transition-state theory on r2SCAN+rVV10 gives the reaction O-H* + MoCp2H2 → O-MoH2(C5H5)* + CpH (MoCp2H2 = bis(cyclopentadienyl)dihydridomolybdenum) at a full inhibitor layer of acetic acid (bound by AcOH + OH* → C2H3O2* + H2O; 5.4 per nm²), less one molecule per cell, on amorphous Al2O3 with 7.2 OH per nm² (1.11 nm² cell, gas at 10 Pa) (remark: not checked against measurements; a higher saddle may lie on the way; an unconfirmed saddle; one patch of a glass that a learned potential made; the reference layer relaxed to a lower form; the separated products may be too high; the slab has a lower form; with estimated vibrations) a log10(net TOF / s⁻¹) at 150 °C, without competing reactions of -38.1, a log10(net TOF / s⁻¹) at 250 °C, without competing reactions of -31.0 and a log10(net TOF / s⁻¹) at 350 °C, without competing reactions of -26.1.
transition-state theory on r2SCAN+rVV10 predicts that the reaction C6H5S* + H2O → PhSH + OH* at a full inhibitor layer of benzenethiol (bound by PhSH + NH2* → C6H5S* + NH3; 3.4 per nm²) on amorphous Si3N4 with 4.3 NH2 and 4.3 NH per nm² (1.16 nm² cell, gas at 10 Pa) (remark: this method missed its lab check on layers' densities and losses; its edge-sharing tetrahedra may be unusually reactive; one patch of a glass that a learned potential made; the loss may only thin the layer; the slab has a lower form) has a log10(net TOF / s⁻¹) at 150 °C, without competing reactions of -9.2, a log10(net TOF / s⁻¹) at 250 °C, without competing reactions of -7.3, a log10(net TOF / s⁻¹) at 350 °C, without competing reactions of -6.0 and a log10(net TOF / s⁻¹) at 450 °C, without competing reactions of -5.0.
transition-state theory on optB88-vdW//r2SCAN+rVV10 gives the reaction triazole → C2H2N3* + H* (by C-H scission; triazole = 1,2,4-triazole) on clean (110) facet of Mo (surface cell area 1.12 nm², p = 10 Pa) (remark: r2SCAN+rVV10 missed its lab check on sticking probabilities; with estimated vibrations) a log10(net TOF / s⁻¹) at 150 °C, without competing reactions of 4.3, a log10(net TOF / s⁻¹) at 250 °C, without competing reactions of 4.4, a log10(net TOF / s⁻¹) at 350 °C, without competing reactions of 4.4 and a log10(net TOF / s⁻¹) at 450 °C, without competing reactions of 4.4.
transition-state theory on optB88-vdW//r2SCAN+rVV10 predicts that the reaction Ru(tmm)(CO)3 → C7H5O3Ru* + H* (by C-H scission; Ru(tmm)(CO)3 = tricarbonyl(trimethylenemethane)ruthenium) at a full inhibitor layer of pivalic acid (bound by tBuCOOH → C5H9O2* + ½ H2; 3.8 per nm²), less one molecule per cell, on clean (0001) facet of Ru (surface cell area 1.57 nm², p = 10 Pa) (remark: not checked against measurements; assumes that the H is carried off; from a constrained structure, not a true saddle; the inhibitors move aside, over an unknown barrier; the top may be a constrained point on the way into the layer; with estimated vibrations) has a log10(net TOF / s⁻¹) at 150 °C, without competing reactions of -1.4, a log10(net TOF / s⁻¹) at 250 °C, without competing reactions of -1.5 and a log10(net TOF / s⁻¹) at 350 °C, without competing reactions of -1.5.
transition-state theory on optB88-vdW//r2SCAN+rVV10 gives the reaction C5H9O2* + H* → tBuCOOH at a full inhibitor layer of pivalic acid (bound by tBuCOOH + OH* → C5H9O2* + H2O; 2.8 per nm²) on OH-terminated amorphous SiO2 (4.1 OH nm⁻²) (surface cell area 1.45 nm²) (remark: r2SCAN+rVV10 missed its lab check on layers' densities and losses; an approximate top, which may be no true saddle; an unconfirmed saddle; one patch of a glass that a learned potential made; the loss may only thin the layer; the saddle covers only part of the step; the slab has a lower form; with estimated vibrations) a log10(net TOF / s⁻¹) at 150 °C, without competing reactions of -4.5, a log10(net TOF / s⁻¹) at 250 °C, without competing reactions of -0.1, a log10(net TOF / s⁻¹) at 350 °C, without competing reactions of 2.8 and a log10(net TOF / s⁻¹) at 450 °C, without competing reactions of 4.8.
transition-state theory on r2SCAN+rVV10 gives the reaction MoCp2H2 → MoH2(C5H5)* + C5H5* (MoCp2H2 = bis(cyclopentadienyl)dihydridomolybdenum) at a full inhibitor layer of butanethiol (bound by BuSH → C4H9S* + ½ H2; 5.6 per nm²), less one molecule per cell, on clean (100)-oriented TiN surface (surface cell area 1.78 nm², p = 10 Pa) (remark: not checked against measurements; from a constrained structure, not a true saddle; the final products' energy is unknown; the inhibitors move aside, over an unknown barrier; the reference layer relaxed to a lower form; with estimated vibrations) a log10(net TOF / s⁻¹) at 150 °C, without competing reactions of -37.8, a log10(net TOF / s⁻¹) at 250 °C, without competing reactions of -30.7 and a log10(net TOF / s⁻¹) at 350 °C, without competing reactions of -25.9.
transition-state theory on optB88-vdW//r2SCAN+rVV10 predicts that the reaction aniline → NHPh* + H* (by N-H scission) on bare W(110) (1.13 nm² cell, gas at 10 Pa) (remark: r2SCAN+rVV10 missed its lab check on sticking probabilities; assumes that the H is carried off) has a log10(net TOF / s⁻¹) at 150 °C, without competing reactions of 4.2, a log10(net TOF / s⁻¹) at 250 °C, without competing reactions of 4.4, a log10(net TOF / s⁻¹) at 350 °C, without competing reactions of 4.3 and a log10(net TOF / s⁻¹) at 450 °C, without competing reactions of 4.3.
transition-state theory on r2SCAN+rVV10 gives the reaction [C2H3O2]* + MoO2Cl2 → Cl* + [C2H3O2]MoO2Cl* at a full inhibitor layer of acetic acid (bound by AcOH + OH* → C2H3O2* + H2O; 4.1 per nm²), less one molecule per cell, on OH-terminated amorphous TiO2 (4.1 OH nm⁻²) (surface cell area 1.46 nm², p = 10 Pa) (remark: not checked against measurements; from a constrained structure, not a true saddle; one patch of a glass that a learned potential made; the product can fall back, so it assumes a further step that takes 1 s; with estimated vibrations) a log10(net TOF / s⁻¹) at 250 °C, without competing reactions of -8.6, a log10(net TOF / s⁻¹) at 400 °C, without competing reactions of -9.8 and a log10(net TOF / s⁻¹) at 550 °C, without competing reactions of -10.5.
transition-state theory on rev-vdW-DF2//r2SCAN+rVV10 gives the reaction C3H9Si* + H2O → C3H10OSi + H* at a full inhibitor layer of (dimethylamino)trimethylsilane (bound by SiMe3(NMe2) + H* → SiC3H9* + C2H7N; 3.0 per nm²) on hydroxylated monoclinic ZrO2 (-111) surface with a bridging OH density of 4.5 nm⁻² (surface cell area 1.33 nm², p = 10 Pa) (remark: r2SCAN+rVV10 missed its lab check on layers' densities and losses; a lower path may exist; with estimated vibrations) a log10(net TOF / s⁻¹) at 150 °C, without competing reactions of -6.4, a log10(net TOF / s⁻¹) at 250 °C, without competing reactions of -5.2, a log10(net TOF / s⁻¹) at 350 °C, without competing reactions of -4.4 and a log10(net TOF / s⁻¹) at 450 °C, without competing reactions of -3.8.
transition-state theory on HSE06-D3(BJ)//r2SCAN+rVV10 gives the reaction PhPO3H2 → C6H6O3P* + H* (by O-H scission; PhPO3H2 = phenylphosphonic acid) on OH-terminated amorphous HfO2 (6.7 OH nm⁻²) (surface cell area 1.19 nm², p = 10 Pa) (remark: r2SCAN+rVV10 missed its lab check on sticking probabilities; no saddle was found; one patch of a glass that a learned potential made; the product can fall back, so it assumes a further step that takes 1 s) a log10(net TOF / s⁻¹) at 150 °C, without competing reactions of 4.3, a log10(net TOF / s⁻¹) at 250 °C, without competing reactions of 4.3, a log10(net TOF / s⁻¹) at 350 °C, without competing reactions of 4.1 and a log10(net TOF / s⁻¹) at 450 °C, without competing reactions of 1.8.
transition-state theory on r2SCAN+rVV10 predicts that the reaction Hf(NO3)4 → HfN4O12* (with its ring open) at a full inhibitor layer of acetylacetone (enol) (bound by Hacac → C5H7O2* + ½ H2; 2.7 per nm²) on bare Cu(111) (1.48 nm² cell, gas at 10 Pa) (remark: not checked against measurements; the inhibitors move aside, over an unknown barrier; with estimated vibrations) has a log10(net TOF / s⁻¹) at 150 °C, without competing reactions of 4.1, a log10(net TOF / s⁻¹) at 250 °C, without competing reactions of 4.0 and a log10(net TOF / s⁻¹) at 350 °C, without competing reactions of 4.0.
transition-state theory on optB88-vdW//r2SCAN+rVV10 predicts that the reaction PH3 → PH2* + H* (with the H going to the surface's N or O, opening one of the surface's Si-N bonds) on NH2/OH/NH-terminated amorphous Si2N2O (1.7, 3.4 and 3.4 groups/nm², respectively) (surface cell area 1.18 nm², p = 10 Pa) (remark: r2SCAN+rVV10 missed its lab check on sticking probabilities; its edge-sharing tetrahedra may be unusually reactive; one patch of a glass that a learned potential made; the product can fall back, so it assumes a further step that takes 1 s; the slab has a lower form) has a log10(net TOF / s⁻¹) at 150 °C, without competing reactions of -17.9, a log10(net TOF / s⁻¹) at 250 °C, without competing reactions of -14.5, a log10(net TOF / s⁻¹) at 350 °C, without competing reactions of -13.8 and a log10(net TOF / s⁻¹) at 450 °C, without competing reactions of -13.5.